Simulation summary

Mo2C (space group Pnnm) / r²SCAN / phonon energy at which the cumulative resistivity at 77 K reaches 50% of its total: 19 meV